Computed values

* TaWCo$_6$ [P4/mmm]: PET-OMat-S (machine-learned potential) ΔE$_f$ -0.15 eV atom⁻¹
* ordered Hg$_{0.25}$Cd$_{0.5}$Zn$_{0.25}$O [P3m1]: MACE-MPA-0 (machine-learned potential) ΔE$_f$ -1.00 eV atom⁻¹
* Al$_4$NP$_2$As [R3m]: PBE ΔE$_f$ -0.51 eV atom⁻¹
* ordered TaW$_{0.5}$Mo$_{0.5}$Se$_4$ [Imm2]: r²SCAN (remark: doubtful: it includes the strain energy of another functional's geometry) ΔE$_f$ -0.79 eV atom⁻¹
* Mo$_9$PtCoCu [P4mm]: PBEsol ΔE$_f$ 0.09 eV atom⁻¹
* Hf2TaNbN4 [P-6m2], P-6m2 order with 20% unlike pairs: r²SCAN ΔE$_f$ -1.60 eV atom⁻¹
* ZnSnSeTe [P$\bar{6}$m2]: r2SCAN+D3(BJ) ΔE$_f$ -0.23 eV atom⁻¹
* Zr$_2$FeSe$_2$S$_2$ [Cm]: PBE ΔE$_f$ -1.21 eV atom⁻¹
* HfTi$_2$O$_6$ [C2]: LDA (remark: doubtful: it includes the strain energy of another functional's geometry) ΔE$_f$ -3.24 eV atom⁻¹
* Ag$_3$Cu$_3$AlSn [Pm]: PBE ΔE$_f$ 0.00 eV atom⁻¹
* PbZnTe2 [R-3m]: PBEsol ΔE$_f$ -0.22 eV atom⁻¹
* TaNBr [P-3m1]: PBE (remark: doubtful: it includes the strain energy of another functional's geometry) ΔE$_f$ -0.62 eV atom⁻¹
* ordered Mg$_{0.5}$Zn$_{0.5}$Cl$_2$, 2D slab: PET-OMat-S (machine-learned potential) ΔE$_f$ -1.66 eV atom⁻¹
* β-yttrium disilicate [C2/m]: AM05 ΔE$_f$ -3.24 eV atom⁻¹
* TaV$_2$ Laves phase [Fd$\bar{3}$m]: PBE ΔE$_f$ -0.11 eV atom⁻¹
* NaAuC2N2 [R-3]: LAK (remark: doubtful: it includes the strain energy of another functional's geometry) ΔE$_f$ -0.24 eV atom⁻¹